DFT results

compound, case, theory, length of the breaking Y–C bond [angstrom], Mayer bond order of the breaking Y–C bond, length of the breaking H–Cl bond [angstrom], Mayer bond order of the breaking H–Cl bond, length of the forming Y–Cl bond [angstrom], Y–Cl Mayer bond order (forming bond)
the transition state of the gas-phase protolysis YCp3 + HCl → YCp2Cl + CpH, singlet path, ωB97X-D3(BJ), 2.72, 1.02, 1.48, 0.55, 2.79, 0.47